Calculated properties

crystal	space group	case	method	remark	result
Na4MgMo3O12	Ia-3	-	r²SCAN	-	mean atomic volume 13.5 A^3/atom
Li2TiF6	P42/mnm	-	r²SCAN	-	self-trapping energy E$_{ST}$ of a hole 1.75 eV; hole polaron level depth (ε$_{pol}$ − E$_{VBM}$) 4.20 eV; hole polaron migration barrier 0.58 eV
LaLu$_{3}$Ir$_{4}$	P4/mmm	(001) slab	r²SCAN	-	E$_{vac}$ − E$_{F}$ 1.89 eV
CdZnP$_{2}$O$_{7}$	C2	-	evGW0	-	calculated electronic band gap 6.87 eV
Ca3Mg4Si4	Immm	-	LDA	-	calculated electronic band gap 0.00 eV
Au$_{2}$Be	I4/mcm	(001) slab	PBE	-	E$_{surf}$ 0.88 J m⁻²
LiMg6Zn2ScO10	C2/m	-	HSE06	-	calculated minimum direct band gap 5.88 eV
Hf$_{2}$Ti$_{5}$Al$_{13}$	Pmm2	-	r²SCAN	the magnetic order is undecided	net spin moment 0.00 μ_B/atom
Zr$_{2}$Ir$_{2}$Zn	Immm	(112) slab	r²SCAN	-	E$_{vac}$ − E$_{F}$ 3.97 eV
cubic TmNi₄Zn	#216	-	r²SCAN	-	mean atomic volume 13.0 A^3/atom
monoclinic Na₃BaAcO₄	#8	-	r²SCAN	-	net spin moment 0.00 μ_B/atom
WSe2, doped with 10^20 cm⁻³ Nb, grown at 675 °C with anion share 0.6 and 10^−0.5 bar of hydrogen, annealed at 650 °C	-	-	HSE06 defect energies with mass action	-	base-10 logarithm of the hole concentration per cm³ 19.28; dopant supersaturation -0.392 eV
D022-MgAl$_{3}$	-	-	r²SCAN	-	mean atomic volume 17.3 A^3/atom
ScZrF$_{7}$	P$\bar{4}$2$_{1}$m	-	r²SCAN	-	calculated electronic band gap 5.92 eV
NaYPo$_{2}$	R$\bar{3}$m	-	r²SCAN+rVV10	-	mean atomic volume 33.4 A^3/atom
TlAlF$_{6}$	P2$_{1}$/c	-	HSE06	-	calculated minimum direct band gap 5.39 eV
BeTiN$_{2}$	P$\bar{3}$m1	(0001) slab	HSE06, with the vacuum from r²SCAN+rVV10	-	IP_HSE06 8.35 eV; depth of the HSE06 conduction band minimum below the vacuum level 4.83 eV
4H-SiC, doped with 10^19.4 cm⁻³ Al, grown at 1700 °C with anion share 1 and 10^−1 bar of hydrogen	-	-	HSE06 defect energies in mass action	hydrogen from H2 or its compound with the anion, whichever gives it the lower chemical potential	base-10 logarithm of the hole concentration per cm³ 18.21; log10 of the compensating charge density in cm⁻³ 15.42; dopant supersaturation -0.175 eV
LaZrPt	I4/mmm	-	PBE	-	crystal density 9.33 g/cm³; formation energy ΔE$_{cp}$ relative to the most competing phases 86 meV atom⁻¹; cohesive energy per atom 6.04 eV atom⁻¹; total DOS at the Fermi energy 1.34 per eV per atom
crystal of GaSb grown at anion share 0 and a temperature of 700 °C, with silicon doping of 10^20.38 per cm³	-	-	our DFT code (r²SCAN)	-	base-10 logarithm of the hole concentration per cm³ 20.38; dopant supersaturation -0.0843 eV
RaUN$_{2}$	R$\bar{3}$m	-	r²SCAN	-	formation energy per atom -1.18 eV atom⁻¹
solid solution of 10% Si in Ge grown at 900 °C and containing 10^19.92 Ga dopant atoms per cm³	-	-	VASP (PBEsol)	in holes, at the solubility limit	base-10 logarithm of the doping limit per cm³ 20.93
Ba$_{3}$Se$_{2}$F$_{2}$	R$\bar{3}$m	-	r²SCAN+rVV10	-	formation energy per atom -3.15 eV atom⁻¹
Ba3PdO	Pnma	-	r²SCAN+rVV10	-	crystal density 6.05 g/cm³; cohesive energy per atom 4.15 eV atom⁻¹; total DOS at the Fermi energy 0.534 per eV per atom
LuPdPb	F$\bar{4}$3m	(100) slab	r²SCAN+rVV10	-	E$_{surf}$ 1.32 J m⁻²
Ti2Ta	I4/mmm	-	PBE	-	mean atomic volume 17.6 A^3/atom
charge-neutral OV centre in 3C-SiC with 1.13% carbon-13 and 0.5% silicon-29 at an applied strain of (−1, −1, 0)%	-	-	our DFT code (PBE, 216 sites) and PyCCE	-	nuclear-spin quantum memories per color center 0.195; Ramsey coherence time T$_{2}$* 4.38 µs; T$_{2}$,echo 2.74 ms
ThTlPb4	P4/mmm	-	r²SCAN+rVV10	-	formation energy per atom -0.21 eV atom⁻¹
tetragonal DyCo₄B₄	#137	-	r²SCAN	4f moments left out; the magnetic order is undecided	max. atomic moment 0.64 μ_B; J$_{s}$ 0.00 T; spin polarization ratio at the Fermi energy (absolute value) 0.0 %; energy of the lowest non-ferromagnetic order relative to the ferromagnetic state -1 meV per magnetic atom
LaThPbSb	Cmm2	-	PBEsol	-	formation energy per atom -0.76 eV atom⁻¹
Si: the Si(001) surface with 2 Ge, 1 Sb and 1 Si added, structure 9fc887	-	-	our DFT code (PBEsol)	-	energy relative to the starting structure -1.57 eV
Gd2CI	R-3m	-	a learned potential, on slabs that it relaxed and DFT didn't	-	⟨γ⟩_Wulff (MLIP-relaxed slabs, not DFT-relaxed) 0.79 J m⁻²; fractional contribution of the dominant facet family to the Wulff surface area, using MLFF-relaxed rather than DFT-relaxed slabs 37 %; flatness of the equilibrium crystal shape from slabs relaxed with a machine-learning potential rather than DFT 1.86; Wulff shape elongation (MLIP-relaxed slabs, no DFT relaxation) 1; ECS sphericity from MLFF-relaxed slabs without DFT relaxation 0.86